Calculated properties

When a Bi-for-Hf substitution (site 1 of 2) in Hf2Se8TaTi (P2/m, monoclinic) (1-in-4 replacement) is calculated with SCAN+rVV10, the density of states within about 0.4 eV of the Fermi level is 0.450 states/eV per atom.
When the (1 0 0) facet of CaCoGe2Mn (I-4m2, tetragonal) (d_slab = 7.9 Å) is calculated with HSEsol, the density of states within about 0.2 eV of the Fermi level is 0.230 states/eV per atom, the spin polarisation near the Fermi level is 63.21 % and the largest spin moment on one atom is 3.889 μB.
When an isolated sheet of I2Mg2Se (R-3m, rhombohedral) (thickness of 3 layers) is calculated with HSE12, the electron affinity is 3.15 eV.
We ran r2SCAN on the (110) surface of WPt5Cu4 (P4/mmm) (3.9 Å film) and found that its density of states within about 0.2 eV of the Fermi level is 0.912 states/eV per atom.
When Ba6PdAg5 (Cmmm) is calculated with r2SCAN, the density of states within about 0.4 eV of the Fermi level is 0.766 states/eV per atom.
We ran r2SCAN on a Ta-for-Zr substitution in Pd9ZnZr2 (P4/mmm, tetragonal) (1-in-4 replacement) and found that its density of states within about 0.4 eV of the Fermi level is 0.390 states/eV per atom.
We ran PBEsol on an Al-for-Pt substitution in L12 MnPt3 (Pm-3m, cubic) (1-in-24 replacement) (remark: doubtful) and found that its net spin moment of the cell is 33.39 μB.
When the (1 1 0) facet of MgPdPtZr (F-43m, cubic) (d_slab = 13.7 Å) is calculated with HSE06, the work function is 3.91 eV.
We ran r2SCAN on the (0 1 0) facet of La3RuSn (P21/m, monoclinic) (d_slab = 10.9 Å) (remark: doubtful: it includes the strain energy of another functional's geometry) and found that its surface energy is 0.96 J/m².
When Ta2MoVS8 (Pmm2) is calculated with r2SCAN+D3(BJ), the formation energy is -1.19 eV per atom.
When the (11-20) facet of Rb2S4ScY (P-3m1, trigonal) (d_slab = 5.9 Å) is calculated with PBEsol, the electron affinity is 2.61 eV.
We ran optB86b-vdW on a P-for-As substitution in AsAuN2Ti4 (P-6m2, hexagonal) (1-in-4 replacement) and found that its density of states within about 0.4 eV of the Fermi level is 0.521 states/eV per atom.